Computed values

* *Al(C2H5)3 + *IrCl(CO)3 → *Al(C2H5)3Cl + *Ir(CO)3 on the mixed Al/Ir-terminated IrAl(110) surface: RPBE//rev-vdW-DF2 (remark: this method puts whole depositions too far uphill; a bond is so stretched that an adsorbate may be little more than its pieces) ΔEr (each adsorbed species calculated separately) -0.29 eV